{"compound": "Hg2ZnCl4", "space_group": "Pnma", "method": "HSE06", "theoretical minimum direct band gap [eV]": 3.28}
{"compound": "tetragonal F4 Fe1 I2 Tl3", "space_group": "P4/mmm, tetragonal", "method": "HSE06", "theoretical minimum direct band gap [eV]": 1.63}
{"compound": "orthorhombic Cs1 Cu1 Se3 Ti1", "space_group": "Cmc21, orthorhombic", "method": "HSE06", "theoretical minimum direct band gap [eV]": 1.25}
{"compound": "PbGe4S5", "space_group": "P3m1", "method": "HSE06", "theoretical minimum direct band gap [eV]": 0.96}
{"compound": "β-VO(PO4)", "space_group": "Pnma", "method": "r2SCAN", "theoretical minimum direct band gap [eV]": 2.11}
{"compound": "tetragonal Na5 O16 Pr1 W4", "space_group": "I41/a, tetragonal", "method": "HSE06", "remark": "4f levels left out", "theoretical minimum direct band gap [eV]": 6.34}
{"compound": "rhombohedral Bi2 Pb1 Po2 Te2", "space_group": "R-3m, rhombohedral", "method": "HSE06", "theoretical minimum direct band gap [eV]": 0.44}
{"compound": "Bi2Se3", "space_group": "Imm2", "lab value": "Bi2Se3 (tetradymite, R-3m): band gap = 0.27 eV (298 K)", "method": "r2SCAN+rVV10", "theoretical minimum direct band gap [eV]": 0.60}
{"compound": "tetragonal ordered Hf0.5Zr0.5O2", "space_group": "I-4m2, tetragonal", "method": "HSE06", "theoretical minimum direct band gap [eV]": 5.94}
{"compound": "cubic potassium hexabromopalladate(IV)", "method": "HSE06+D3", "theoretical minimum direct band gap [eV]": 1.26, "crystal density [g cm⁻³]": 4.28, "decomposition energy ΔEd (compound minus competing phases) [meV/atom]": -31}
{"compound": "rhombohedral S2 Sn1 Sr1", "space_group": "R-3m, rhombohedral", "method": "HSE06", "theoretical minimum direct band gap [eV]": 1.90}
{"compound": "hexagonal Y(NH2)3 (yttrium amide)", "space_group": "P63/m, hexagonal", "method": "HSE06", "theoretical minimum direct band gap [eV]": 4.17}
{"compound": "tetragonal Al3 Cs1", "space_group": "I-4m2, tetragonal", "method": "HSE06", "theoretical minimum direct band gap [eV]": 0.49}
{"compound": "monoclinic Ga2 I4 Sr1", "space_group": "C2/m, monoclinic", "method": "r2SCAN+rVV10", "theoretical minimum direct band gap [eV]": 2.41}
{"compound": "chalcopyrite-type LiPN2", "method": "HSE06", "theoretical minimum direct band gap [eV]": 6.04}
{"compound": "monazite-type bismuth phosphate", "space_group": "P21/c, monoclinic", "method": "r2SCAN", "theoretical minimum direct band gap [eV]": 4.52}